Simulation summary

crystal & space group & system & functional & remark & result \\
\hline
amorphous indium zinc oxide with an atomic In:Zn ratio of 1:3 & - & In atom (with a share of the trapped electrons; neighbours O at 2.14, 2.15, 2.26 and 2.42 Å; nearest metal In at 2.84 Å; 2.02 Å from the defect) at an O vacancy holding one H (charge -1; as H on metal; the missing O was bonded to 3 In and 1 Zn; nearest metals In at 1.6 Å, In at 2.0 Å, Zn at 2.3 Å, In at 2.7 Å and In at 3.6 Å) & r2SCAN ΔSCF & not checked against measurements; a learned potential made the glass; it may ionize in a larger cell; metals trap two of the electrons, and in HSE06 such forms are almost never as stable as charge +1; without the cell's charged background, about 0.2 eV higher per unit of positive charge & ΔBE(In 3d) relative to the In mean in the defect-free film -0.56 eV \\
rock salt AlN with Ga on 8.33% of the cation sites and Y on 8.33% of the cation sites & - & stress-free, one quasi-random Al40Ga4Y4N48 cell & HSE06 on r2SCAN+rVV10 geometries & the same calculation in r2SCAN+rVV10 missed its lab check & energy above the wurtzite phase 376.8 meV per formula unit \\
MgZnO2 & Pmc21 & Ce on Zn's site, an ordered alloy, with the pure elements as reservoirs & r2SCAN with HSE06 band edges & an unsure finite-size correction; not checked against measurements & ΔHf (EF = E_VBM + Eg/2) -4.05 eV; thermodynamically stable charge state at EF = E_VBM + Eg/2 2 e \\
α-Al2O3 & R-3c & interstitial C, charge -2, no free-carrier scattering, averaged over directions & PBEsol (partly with r2SCAN force constants) + T-matrix and Boltzmann transport & the same calculation in r2SCAN missed its lab check on dopants that give free carriers; the defect's scattering is probably a little low & lattice thermal conductivity at 300 K for a defect concentration of 1 × 10¹⁷ cm⁻³ 36.4 W/m·K; lattice thermal conductivity at 300 K for a defect concentration of 1 × 10¹⁸ cm⁻³ 36.3 W/m·K; phononic thermal conductivity at 300 K with 1 × 10¹⁹ defects per cubic centimetre 34.6 W/m·K; phononic thermal conductivity at 300 K with 1 × 10²⁰ defects per cubic centimeter 25.6 W/m·K; phonon thermal conductivity at 300 K and a defect density of 1 × 10²¹ cm⁻³ 11.8 W/m·K \\